{"compound": "Al2Mn2Ba", "space_group": "I4/mmm", "system": "cell parameters taken from BaMn2Sn2", "method": "optB86b-vdW", "magnetization M [μB per atom]": 0.00}
{"compound": "AmO2", "space_group": "Fm-3m", "system": "+0.75% biaxial strain in the (001) plane", "method": "PBEsol+SOC", "magnetization M [μB per atom]": 1.55}
{"compound": "Fe6Si", "space_group": "R-3m", "system": "spins ferromagnetic", "method": "DFT-LDA", "magnetization M [μB per atom]": 1.78}
{"compound": "CoNi2Ga", "space_group": "P4/mmm", "method": "HSE06 hybrid DFT", "magnetization M [μB per atom]": 0.71}
{"compound": "W2Fe3As", "space_group": "P63/mmc", "system": "on the lattice of W2Fe3P", "method": "r2SCAN meta-GGA", "magnetization M [μB per atom]": 1.22}
{"compound": "nickel metavanadate", "space_group": "Cmmm", "method": "HSE06 hybrid DFT", "magnetization M [μB per atom]": 0.22}
{"compound": "Al11Cr4", "space_group": "P-1", "system": "under uniaxial strain of +1.2% in the [100] direction", "method": "GGA-PBEsol", "magnetization M [μB per atom]": 0.27}
{"compound": "cubic potassium manganese chloride", "system": "-3% equibiaxial strain in (111), other strain components zero", "method": "HISS", "magnetization M [μB per atom]": 0.00}